First-principles data

According to DFT-r2SCAN, a nanosheet of AlOCl has an electron affinity of 1.3 eV.

At the MACE-MPA-0 (machine-learned potential) level, Y₂CuAgSe₄ in No. 6 shows a lowest optical phonon at the zone centre (negative if imaginary) of 47.94 cm⁻¹.

At the LDA (VWN) level, Nb₂V₃Mo in No. 166 (-3% biaxial (0001) strain at constant perpendicular cell length) (remark: doubtful: the average over energy may be far from the value at the Fermi level itself, and can even change the other way) shows a density of states within about 0.2 eV of the Fermi level of 0.780 states/eV per atom.

According to WC, C11b Cr₂Al (ε_[100] = +2%, uniaxial) has a density of states within about 0.2 eV of the Fermi level of 0.867 states/eV per atom and a mean Fermi velocity of 2.686 10⁵ m/s.

According to DFT-r2SCAN, ScBi₂O₄Cl in No. 123 has a lowest optical phonon at the zone centre (negative if imaginary) of 51.37 cm⁻¹.

At the DFT-PBEsol level, TiNbRh₆Tl₄ in No. 65 shows a bulk modulus of 152 GPa.

According to DFT-HSE06, Li₂SiSe₃ in No. 9 (remark: doubtful) has a hole mass (harmonic mean over directions) of 0.669 m_e.

At the DFT (LDA) level, ordered RuIn₀.₂Al₀.₈ in No. 123 shows a density of states within about 0.2 eV of the Fermi level of 0.837 states/eV per atom.